First-principles data

[DFT-HSE06] zinc-blende boron nitride, complex of B-site C and B-site C (CB–CB), charge +1, spin 1/2, about Cs symmetry, nucleus: B with 4 N at 1.54 to 1.60 Å, 2.55 Å from the atom with the most spin, mean of 2 alike (remark: in a test radical the isotropic part was over 25% off the all-electron value): A(¹¹B) principal value (smallest in magnitude) = 3.54 MHz, ¹¹B principal hyperfine component A2 (intermediate in magnitude) = 4.29 MHz, ¹¹B hyperfine tensor eigenvalue of largest magnitude = 7.53 MHz, core contribution to A_iso(¹¹B) = -0.75 MHz